| crystal | symmetry | method | result |
|---|---|---|---|
| InTi₄N₅ | R3̄m, no. 166 | DFT (r2SCAN) | crystal density 5.67 g/cm3; energy relative to the most stable decomposition products 55 meV per atom; cohesive energy 6.05 eV/atom; density of states at the Fermi level 0.23 per eV per atom |
| ZrNiAg₂ | Pmmm, no. 47 | DFT (r2SCAN) | ΔE_f -0.20 eV/atom |
| Ta₄FeSi | P4/mcc, no. 124 | r2SCAN with spin-orbit coupling, self-consistent | self-consistent r2SCAN magnetocrystalline anisotropy constant K -3.11 MJ/m³; MAE per magnetic atom (r2SCAN, self-consistent) -1.862 meV |
| Fe₂Pd₃CuAl₆(111) slab | P4/mmm, no. 123 | DFT (r2SCAN) | surface energy σ 1.68 J/m2 |